Calculated properties

EuCdSn in P63mc / r²SCAN / net magnetization 2.3 μB per atom
HfTi$_2$Pd$_9$ in P4/mmm / r²SCAN / net magnetization 0.0 μB per atom
LiCr$_5$S$_8$ in Cm / r²SCAN / net magnetization 0.0 μB per atom
Li$_2$Mg$_3$NpS$_6$ in C2/m / r²SCAN / net magnetization 0.0 μB per atom
Sr4SnRuO8 in P4/mmm, #123 / r²SCAN / net magnetization 0.1 μB per atom
PaHf$_2$Se$_6$ in C2/m / r2SCAN+rVV10 / net magnetization 0.1 μB per atom
La$_6$NiBi$_2$ in P-62m / r2SCAN+rVV10 / net magnetization 0.1 μB per atom
K2MnHf2Te6 in C2/m / r2SCAN+rVV10 / net magnetization 0.0 μB per atom
KPb$_2$NpBr$_8$ in P2/m / r2SCAN+rVV10 / net magnetization 0.3 μB per atom
CsCrP$_2$S$_7$ in C2 / r²SCAN / net magnetization 0.0 μB per atom
CrPoO2 in R-3m / r2SCAN+U / net magnetization 0.8 μB per atom
V4MoRh5 in P4/mmm / r²SCAN / net magnetization 0.0 μB per atom
CrMoF$_5$ in P2$_1$/c / r2SCAN+U / net magnetization 0.0 μB per atom
TiCoC in P-62m / r²SCAN / net magnetization 0.0 μB per atom
Co3PdSb12 in R-3 / r²SCAN / net magnetization 0.1 μB per atom
Na2MnGeBr6 in R3 / r2SCAN+U+rVV10 / net magnetization 0.0 μB per atom
Gd2NCl3 in Pbcn / r²SCAN / net magnetization 0.0 μB per atom
Rb3CuCd2Cl9 in C2/m / r2SCAN+U+rVV10 / net magnetization 0.0 μB per atom
CrFe11Si4 in R-3m / r²SCAN / net magnetization 0.0 μB per atom
La$_2$AgPdO$_6$ in P-1 / r²SCAN / net magnetization 0.1 μB per atom
Pb$_2$CuNpO$_8$ in C2/m / r²SCAN / net magnetization 0.0 μB per atom
WCrB$_2$ in I4$_1$md / r²SCAN / net magnetization 0.0 μB per atom
MgNiMn3O8 in R-3m, #166 / r2SCAN+U / net magnetization 0.5 μB per atom
LiFeP3O9 in P212121 / r2SCAN+U / net magnetization 0.3 μB per atom
CuCl2·2H2O in Pmna / r2SCAN+U+rVV10 / net magnetization 0.0 μB per atom
Ni3Pt7 in C2/m / r²SCAN / net magnetization 0.5 μB per atom
CeCrP$_2$N$_6$ in C2/c / r²SCAN / net magnetization 0.2 μB per atom
Ti$_3$NbV$_2$(PO$_4$)$_6$ in R3 / r2SCAN+U / net magnetization 0.0 μB per atom
AgHg$_2$TcF$_6$ in P2/m / r²SCAN / net magnetization 0.3 μB per atom
Ag$_4$MnSb$_2$S$_6$ in P2$_1$/c / r²SCAN / net magnetization 0.0 μB per atom
LiMgIrO4 in Imma / r²SCAN / net magnetization 0.0 μB per atom
Ti$_6$CoRh in I4/mmm / r²SCAN / net magnetization 0.0 μB per atom